Within HSE06, interstitial H near the interface of SiO2 on the polar faces of GaN (1.5 Å into the amorphous SiO2 from interface 1, the Ga face, (0001), of GaN against SiO2, bonded to 1 O at charge +1, bonded to 1 Ga at charge -1) (remark: one site in one model; shallow levels aren't counted) is found to have a stable charge with the Fermi level at the VBM of GaN of 1 e and a stable charge with the Fermi level at the CBM of GaN of -1 e.